First-principles data

[DFT-r2SCAN] Pt2CuS4 (space group P2/m): elastic stiffness C44 = 38.3 GPa, elastic stiffness C55 = 36.2 GPa, elastic stiffness C66 = 50.9 GPa, elastic stiffness C15 = -2.9 GPa, elastic stiffness C25 = 3.3 GPa, elastic stiffness C35 = 13.2 GPa
[DFT-r2SCAN] Pd8Ge2P (space group C2/m): Bader partial charge averaged over Pd sites = -0.13 e, Bader partial charge averaged over Ge sites = 0.49 e, Bader partial charge averaged over P sites = 0.05 e
[DFT-r2SCAN] orthorhombic CuGeO3: closest Ge–O contact distance = 1.75 Å, closest Cu–O contact distance = 1.93 Å
[r²SCAN+U+rVV10] CrSrCsCl6 (space group P312): magnetization = 0.11 T
[r²SCAN+rVV10] B2 BaSe: Bader partial charge averaged over Ba sites = 1.41 e, Bader partial charge averaged over Se sites = -1.41 e
[DFT-r2SCAN] SnZrSeS3 (space group Pmn21): Eg (r2SCAN, no SOC) = 0.34 eV
[DFT-r2SCAN] VNiSb (space group P4/nmm): orbital-resolved DOS at EF for V 3d (eV⁻¹ per V atom) = 0.61, orbital-resolved DOS at EF for Ni 3d (eV⁻¹ per Ni atom) = 0.53, orbital-resolved DOS at EF for Sb 5s (eV⁻¹ per Sb atom) = 0.032, orbital-resolved DOS at EF for Sb 5p (eV⁻¹ per Sb atom) = 0.27
[r²SCAN+U] Fe2WO6 (space group Pnnm): closest W–O contact distance = 1.88 Å, closest Fe–O contact distance = 1.94 Å
[r²SCAN+rVV10] Ga2CuLiTe4 (space group I-4): E_form = -0.51 eV per atom
[DFT-r2SCAN] Sc2ZrPtO (space group P4/mmm): reflectance (λ = 450 nm) = 47 %, reflectance (λ = 550 nm) = 55 %, reflectance (λ = 633 nm) = 48 %, reflectance (λ = 650 nm) = 49 %
[DFT-r2SCAN] Mo2GdSbO9 (space group C2/c): depth of the opposite-spin VBM below the overall VBM = 0.00 eV, onset of opposite-spin states above the bottom of the conduction band = 0.02 eV
[r²SCAN+rVV10] Rb2SrU2S7 (space group I4/mmm): volume = 29.6 Å³/atom
[r²SCAN + SOC] NiCo3Y2As4 (space group P-4m2): orbital contribution to the Ni magnetic moment with spins oriented along the c axis = 0.024 Bohr magnetons, Ni orbital magnetic moment (spin quantization axis along a) = 0.006 Bohr magnetons
[r²SCAN+U] Pu2Ba5O12 (space group P-1): volume = 19.2 Å³/atom
[DFT-r2SCAN] NiSr2P2 (space group C2/m): shear modulus of elasticity = 41.4 GPa, modulus of elasticity = 102 GPa, Poisson's ratio σ = 0.24, volumetric mass density = 4.40 g/cm³, bulk modulus B = 65.0 GPa, universal elastic anisotropy (AU) = 0.26
[DFT-r2SCAN] MgCu4Ge2 (space group R-3m): plasma frequency ωp = 6.04 eV, Fermi velocity vF (rms) = 8.11 ×10⁵ m/s, ρλ = 11.5 ×10⁻¹⁶ Ω m², lowest Drude plasma frequency = 4.26 eV, ωp,max = 6.76 eV, product of bulk resistivity and mean free path (ρ0λ) along the optimal axis = 9.54 ×10⁻¹⁶ Ω m²